Computed values

Within PBEsol, TaMoPt2 in Pmmm is found to have a ΔHf of -0.50 eV atom⁻¹.
Within LDA, MgRb2CsI5 in #71 is found to have a ΔHf of -1.68 eV atom⁻¹.
Within MS2, W3MoO6 in #146 (remark: doubtful: it includes the strain energy of another functional's geometry) is found to have a ΔHf of -1.66 eV atom⁻¹.
Within SOGGA11, CuYP2 in #119 is found to have a ΔHf of -0.94 eV atom⁻¹.
Within HSE06, Co7Al in Fm-3m is found to have a ΔHf of -0.26 eV atom⁻¹.
YLiS2 in #160 was studied in AM05 (remark: doubtful: it includes the strain energy of another functional's geometry), where its ΔHf equals -1.76 eV atom⁻¹.
Within PBEsol, LaY2Al9 in R-3m is found to have a ΔHf of -0.42 eV atom⁻¹.
Within r2SCAN, Cd2ZnNi2Pd in #107 is found to have a ΔHf of -0.15 eV atom⁻¹.
Within PBEsol, GaAgY4 in #123 is found to have a ΔHf of -0.30 eV atom⁻¹.
Co4Mo3Mn in #139 was studied in MACE-MPA-0 (machine-learned potential), where its ΔHf equals 0.05 eV atom⁻¹.
Within PET-OMat-S (machine-learned potential), InGa3N4 in Pmm2 is found to have a ΔHf of -0.34 eV atom⁻¹.
Zn2GeSiSb3P in #1 was studied in HSE06, where its ΔHf equals -0.10 eV atom⁻¹.